Simulation summary

N12-SX gives the (100) surface of SrTe2 [I4/mcm] (6.9 Å film) a calculated band gap of 2.1 eV. rMS-RPBEl gives the (11-20) facet of GePdTi [P-6m2] (10.6 Å film) a calculated band gap of 0.0 eV. DFT-HSE06 gives the (010) surface of La3NPBi [P21/m] (4.3 Å film) a calculated band gap of 0.8 eV. r2SCAN+SOC gives the (10-10) facet of Ir2Ti3Zn3 [P-62m] (6.0 Å film) a calculated band gap of 0.0 eV.